Crystal & Space group & Case & Method & Remark & Result \\
\hline
TaN & P-62m & ε-phase structure, in tension along [10-10], other stresses relaxed & r²SCAN & - & strain energy (at 1% tensile strain) 1.6 meV/atom; strain energy (at 2.5% tensile strain) 9.8 meV/atom; strain energy (at 5% tensile strain) 37.6 meV/atom; strain energy (at 7.5% tensile strain) 80.9 meV/atom; strain energy (at 10% tensile strain) 137.2 meV/atom; strain energy (at 12.5% tensile strain) 203.8 meV/atom \\
non-crystalline Ga-Zn oxide of metal composition Ga:Zn = 1:1 & - & O atom (of a hydroxyl; neighbours Ga at 1.83 Å (which has 4 O), Ga at 1.92 Å (5 O); H at 1.013 Å; 1.01 Å from the defect) at interstitial H (charge +1; as a hydroxyl; nearest metals Zn at 2.5 Å, Ga at 2.5 Å, Ga at 2.5 Å, Ga at 2.6 Å and Zn at 2.8 Å) & r²SCAN & such values missed their lab check; a learned potential made the glass; includes a lasting rearrangement of the glass & quadrupole coupling C_Q of ¹⁷O 7.39 MHz; field-gradient asymmetry η 0.35 \\
AlCl3 adsorbate on gamma-TiAl(110) (Al termination) precovered with Cl at 8.8 nm⁻² & - & 1.37 nm² cell & rev-vdW-DF2 & the surface itself rearranges; the layer rearranges into a higher form than its reference, and a lower one may exist; an adsorbed state may be short-lived; the layer has a lower arrangement that the search missed; the search may have missed a lower arrangement of the layer; may include a further rebuilding of the surface; the layer is metastable & net Bader charge on the adsorbate -1.21 e; work function change on adsorption -0.45 eV; highest harmonic wavenumber of the adsorbate 419 cm-1 \\
pristine MgO (100) facet & - & O atom (bonded to H and C, and to Mg of the surface; donating an H bond to O) of intact adsorbed hexafluoroacetylacetone (enol), coverage 0.71 per nm² & r2SCAN on r2SCAN+rVV10 geometries & at best metastable, as a reacted form is lower; a bond of the surface opens & Bader charge of O (ground state) -1.27 e; Bader charge of O (with the core hole, counting its charge) -0.73 e; adsorbate's gain of Bader electrons with the core hole (which overstates the charge transfer) 0.21 \\
InP & - & Si–vacancy complex (Si_In–Va_P), charge +1, Cs symmetry, local vibrational mode: the 2nd highest of 5 & r²SCAN & - & harmonic wavenumber 422 cm-1; harmonic wavenumber (64-site cell, one k-point) 433 cm-1; harmonic wavenumber (³⁰Si in place of ²⁸Si at the defect's Si) 414 cm-1 \\
the reaction Ru(dmbd)(CO)3* → Ru(dmbd)(CO)2* + CO* on Al-terminated RuAl(100) precovered with 22.3 Ru per nm² & - & 1.61 nm² cell, dmbd: 2,3-dimethylbutadiene & optB88-vdW//rev-vdW-DF2 & the same calculation in rev-vdW-DF2 missed its lab check on clean surfaces' barriers; an adsorbed state may be short-lived; it may split as it lands; the search may have missed a lower arrangement of the layer & activation barrier from the adsorbed reactant 0.17 eV \\
wurtzite AlN co-doped with Ca (16.7% of cation sites) and Si (16.7% of cation sites) & - & (0001) film at 0% biaxial strain, one quasi-random Al32Ca8Si8N48 cell, uniform polarization reversal through the layered hexagonal structure & r2SCAN+rVV10 & not checked against measurements & switching barrier 484.5 meV per formula unit; energy of the reversed state relative to the start, with the dopants left in place -8.5 meV per formula unit; spontaneous polarization (half the charge switched along c) 127.5 μC/cm² \\
clean monoclinic HfO2(-111) surface & - & surface Hf atom (bonded to 6 O, and to F of the adsorbate; 1.4 Å below the adsorbate-free surface's top heavy atom) beside intact adsorbed XeF2, coverage 0.76 per nm² & r2SCAN on r2SCAN+rVV10 geometries & at best metastable, as a reacted form is lower & Bader charge of Hf (ground state) 2.65 e; Bader charge of Hf (with the core hole, counting its charge) 2.80 e \\
V_O with NH added, near the amorphous HfO2/amorphous SiO2 interface & - & 1.2 Å into the amorphous HfO2 from interface 1 & HISS & one site in one model; shallow levels aren't counted; the passivant doesn't stay bonded at the defect; includes a wider rearrangement of the stack; a more oxidized form may be more stable; its depth differs with its charge & stable charge with the Fermi level at the VBM of amorphous HfO2 6 e; stable charge with the Fermi level at the CBM of amorphous HfO2 0.00 e \\
lone N ad-atom directly on RuO2(110), with no layer in between & - & - & transition-state theory on RPBE with rev-vdW-DF2's prefactor & the same calculation in r2SCAN+rVV10 missed its lab check on barriers; the adatom is metastable, as it's lower once it enters or rearranges the surface; the slab's magnetism may be an artefact & rate per path of hopping in the second easiest direction (25 °C) 1.1e-15 s⁻¹; rate per path of hopping in the second easiest direction (100 °C) 4e-10 s⁻¹; rate per path of hopping in the second easiest direction (250 °C) 0.00084 s⁻¹; rate per path of hopping in the second easiest direction (400 °C) 2.7 s⁻¹ \\
non-crystalline Ga-Zn oxide of metal composition Ga:Zn = 1:5 & - & O atom (neighbours Zn at 1.97 Å (which has 4 O), Zn at 2.03 Å (4 O), Zn at 2.03 Å (4 O), Zn at 2.12 Å (4 O); 2.58 Å from the defect) at interstitial H (charge -1; as H on metal; nearest metals Zn at 1.5 Å, Zn at 2.0 Å, Zn at 2.7 Å, Zn at 2.8 Å and Zn at 3.0 Å) & LAK on r2SCAN geometries & such values missed their lab check; a learned potential made the glass; usually not the lowest form at this charge & quadrupole coupling C_Q of ¹⁷O 4.25 MHz; field-gradient asymmetry η 0.30 \\
AlN with 6.25% cation-site Si doping compensated by 2.08% cation-site vacancies in the layered-hexagonal (h-BN-type) phase, layers held planar & - & clamped to the wurtzite phase's (0001) plane at +1% biaxial strain, one quasi-random Al44Si3N48 cell & r²SCAN & not checked against measurements & lattice constant a 3.129 Å; lattice constant c 4.374 Å \\
α-cristobalite SiO2(101) surface with 4.9 single silanol groups per nm² & - & Zn atom (in CH3O3Zn; bonded to 2 O, and to 2 O of the surface) of the adsorbed product of the step O-ZnMe* + O3 → O-Zn(OOOMe)* (earlier: ZnMe2 binds at O-H and loses Me as CH4), coverage 0.61 per nm² & r2SCAN on r2SCAN+rVV10 geometries & the product may have lower forms & Bader charge of Zn (ground state) 1.33 e; Bader charge of Zn (with the core hole, counting its charge) 1.94 e; adsorbate's gain of Bader electrons with the core hole (which overstates the charge transfer) 0.23 \\
ZrSiO4 & I41/amd & substitutional F impurity at the O site, net spin 0 μB at charge +1 and 1 μB at charge 0 & HSE06 & one charge is never the lowest (negative U) & transition level above valence band (+1/0) 5.78 eV; transition level below conduction band (+1/0) 0.67 eV \\
the reaction BH2F* → BHF* + H* on Rh(100) & - & - & optB88-vdW//rev-vdW-DF2 & the same calculation in rev-vdW-DF2 missed its lab check; no saddle, as the path falls straight to the products; further bonds break past the saddle & energy of the proposed path's top above the adsorbed reactant 0.00 eV; energy of the proposed path's top relative to the gas-phase reactant -0.14 eV \\
interstitial nitrogen in an amorphous Ta2O5 stack between TiN(001) electrodes, enriched by 5.2 O per nm² & - & 0.8 Å from the electrode's outer plane at interface 1, 8.6×10¹³ per cm² & HSE06 & one site in one model; not checked against measurements & formation energy at the electrode's Fermi level (against N2 molecules) 2.06 eV \\
reaction Mo(CH2CHCH2)Cp(CO)2* → Mo(cyclo[CCHCHCHCH])(CH2CHCH2)(CO)2* + H* on Mo(110) precovered with 11.4 O per nm² & - & 1.75 nm² cell & harmonic transition-state theory on rev-vdW-DF2 & this method missed its lab check on clean surfaces' barriers; the layer rearranges into a higher form than its reference, and a lower one may exist; the layer has a lower arrangement that the search missed; may be too fast, as any rise to the separated fragments isn't counted & log10 of the forward rate constant in s⁻¹ (200 °C) -6.1; log10 of the forward rate constant in s⁻¹ (300 °C) -2.8; log10 of the forward rate constant in s⁻¹ (400 °C) -0.5 \\
amorphous Ga2O3 & - & Ga atom (bonded to 5 O at 1.86 to 2.19 Å), defect-free, quenched sample 6 & LAK on r2SCAN geometries & such values missed their lab check; a learned potential made the glass & quadrupole coupling C_Q of ⁷¹Ga 9.4 MHz \\
non-crystalline In–Ga–Zn oxide with [In]:[Ga]:[Zn] = 4:1:1 & - & O atom (bonded to 3 In and 1 Zn; 3.76 Å from the defect) at interstitial H (charge -1; as H on metal; nearest metals In at 1.8 Å, In at 3.1 Å, In at 3.4 Å, In at 3.5 Å and In at 3.5 Å) & r²SCAN & such values missed their lab check; a learned potential made the glass; usually not the lowest form at this charge & quadrupole coupling C_Q of ¹⁷O -2.95 MHz; field-gradient asymmetry η 0.53 \\
F occupying the oxygen site in amorphous 1:1:4 In-Ga-Zn oxide & - & at an O site originally bonded to Ga at 1.85 Å, Ga at 1.85 Å, Zn at 1.92 Å & HISS & a learned potential made the glass; not checked against measurements; one site in one model & Fermi level, counted upwards from the conduction band minimum, at which the ion takes two electrons and parts into a neutral O vacancy and a distant ion (charge +1) 0.51 eV \\
unsupported (010) nanosheet comprising 4 cationic layers of antipolar Pbca-Hf0.5Zr0.5O2 & - & indexed on a 10.0 × 5.2 × 5.1 Å cell, Hf and Zr in alternate planes, bare & LDA on r2SCAN+rVV10 geometries & not checked against measurements; it may have no barrier to the lower form; only metastable & surface energy (mean of both faces) 1.87 J/m²; energy relative to the bulk monoclinic (P21/c) phase 767.7 meV per cation; magnitude of the difference between its faces' vacuum levels 0.00 eV \\
TS1 for H3O⁺ acid hydrolysis of the Si-O bond in Si(OH)F2-OSiH3, a SiO2 cluster model, in water & - & 1 further explicit water, etchant at 1 mol/L, associative path; at this point: Si-O forms & ωB97M-V/SMD//B3LYP-D4 & - & Si-O Wiberg bond order (bond to the leaving group) 0.75; intrinsic atomic orbital charge on the central Si 2.04 e; intrinsic atomic orbital charge on the leaving O -1.02 e; Si-O Wiberg bond order (forming bond) 0.22 \\
short-circuited Au(001)/PbZr0.5Ti0.5O3(001)/Au(001) capacitor with a tetragonal P4mm film & - & 16 cation planes thick, ending in (Zr,Ti)O2 below and PbO above, ordered alloy, fcc Au strained to fit the film, abrupt single-domain model, at the top electrode & r2SCAN+rVV10 & this method missed its lab check; sensitive to the k-mesh; includes any change in the interface's bonding & change in the electron barrier on polarization switching (pointing away from the electrode minus toward it) 1.46 eV; effective screening length 0.092 Å \\
reaction of Si(NH2)2(OH)-N(SiH3)2 (Si3N4 cluster model) with two HF in water to break the Si–N bond & - & 3 further explicit waters, etchant at 1 mol/L, its parts already together, associative path & LC-ωPBE-D3(BJ)/SMD//B3LYP-D4 & this method missed its lab check & Gibbs energy of the third intermediate relative to the separated reactants (adduct, 25 °C) -108.2 kJ/mol; Gibbs energy of the fourth transition state relative to the separated reactants (2 H transfers, 25 °C) -37.9 kJ/mol; Gibbs energy of the fourth intermediate relative to the separated reactants (adduct, 25 °C) -38.5 kJ/mol; Gibbs energy of the fifth transition state relative to the separated reactants (H transfer, 25 °C) -32.7 kJ/mol; Gibbs energy of the fifth intermediate relative to the separated reactants (adduct, 25 °C) -39.0 kJ/mol; Gibbs energy of the sixth transition state relative to the separated reactants (Si-N breaks, 25 °C) -31.4 kJ/mol \\